Sc4Pd2AuGa (space group R-3m), (10-10) surface, 5.4 Å film | r2SCAN | specific surface energy: 1.42 J/m2
rock-salt cerium antimonide, (110) facet, 11.1-Å-thick slab | PBEsol | specific surface energy: 1.15 J/m2
Pt2Ni (space group I4_1/amd), (001) facet, 5.7-Å-thick slab | MEAM (force field) | specific surface energy: 2.15 J/m2
La2AsSb (space group P6_3/mmc), (11-20) facet, 6.6-Å-thick slab | PBEsol | specific surface energy: 1.02 J/m2
Y2Ge5 (space group Pmmn), (100) facet, 5.8-Å-thick slab | PBEsol | specific surface energy: 1.22 J/m2
Sr2IrN2 (space group I4/mmm), (001) surface, 18.6 Å film | r2SCAN | specific surface energy: 0.77 J/m2
CuSnSb2 (space group I-42d), (110) facet, 10.9-Å-thick slab | PBEsol | specific surface energy: 0.56 J/m2
CsMnInCl6 (space group P312), (11-20) facet, 13.1-Å-thick slab | vdW-DF2 (remark: doubtful: it includes the strain energy of another functional's geometry) | specific surface energy: 0.19 J/m2
YTlSSe (space group P6_3mc), (11-20) facet, 10.1-Å-thick slab | r²SCAN+SOC (remark: doubtful: it includes the strain energy of another functional's geometry) | specific surface energy: 0.63 J/m2
ScAl2 (space group P6/mmm), (11-20) surface, 8.9 Å film | r2SCAN | specific surface energy: 1.37 J/m2
kotulskite (PdTe) (space group P63/mmc), (10-10) surface, 14.4 Å film | WC (remark: doubtful: it includes the strain energy of another functional's geometry) | specific surface energy: 0.57 J/m2
La3Cu2Zn7 (space group C2/m), (100) surface, 4.4 Å film | HSE06 (remark: doubtful: it includes the strain energy of another functional's geometry) | specific surface energy: 0.99 J/m2